Computed values

1. tetragonal (P42/nmc) ZrO2 with Sc on 6.25% of the cation sites and V on 6.25% of the cation sites, stress-free, one quasi-random Zr28Sc2V2O64 cell: DFT (r2SCAN) (remark: the same calculation in r2SCAN+rVV10 missed its lab check; the tetragonal cell is distorted, and is tetragonal only on average; the cell is held, and may deform if free) average low-frequency dielectric constant at constant strain 46.1, lowest principal low-frequency permittivity at constant strain, electronic plus ionic 22.1, middle eigenvalue of the static dielectric tensor at fixed strain 46.2, maximum principal static dielectric constant, strain-clamped 70.0
2. rutile TiO2, (110) film strained 50% of the way to the lattice of RhO2, space group Cmm2, the ideal rutile cell's axes a ≤ b, single domain at 0 K and fixed strain: DFT (PBEsol) (remark: the same calculation in r2SCAN+rVV10 missed its lab check; functionals disagree on how polar it is; the cell is polar, so this may be a frozen ferroelectric's response; undoped rutile TiO2 comes out much too soft) mean static dielectric constant ε0 223, static εr perpendicular to the film surface 295, static k-value in the a direction 222, static κ along the b axis 222, total (ionic + electronic) dielectric constant in the c direction 224
3. Ruddlesden-Popper Ca3Hf2O7, (001) film at -2% biaxial strain, space group Cmc21, the ideal Ruddlesden-Popper cell's axes a ≤ b, single domain at 0 K and fixed strain: DFT (PBEsol) (remark: not checked against measurements) mean static dielectric constant ε0 23.6, static εr perpendicular to the film surface 25.2, static k-value in the a direction 22.9, static κ along the b axis 22.9, total (ionic + electronic) dielectric constant in the c direction 25.2
4. rutile TiO2 with 1 Zn for Ti and 1 O vacancy in 16 formula units, lowest arrangement found, stress-free, space group Cm, the ideal rutile cell's axes a ≤ b, single domain at 0 K and fixed strain: DFT-LDA (remark: the same calculation in r2SCAN+rVV10 missed its lab check; the cell is polar, so this may be a frozen ferroelectric's response; undoped rutile TiO2 comes out much too soft) mean static dielectric constant ε0 180, static k-value in the a direction 133, static κ along the b axis 133, total (ionic + electronic) dielectric constant in the c direction 274